First-principles data

Calculations on a neutral In-on-As antisite (site 1 of 2) in In3As2Sb (P3m1) (24-atom cell) with r2SCAN meta-GGA yield a mean outward relaxation of the nearest neighbours around the defect of 0.116 Å and a largest host-atom relaxation distance of 0.161 Å.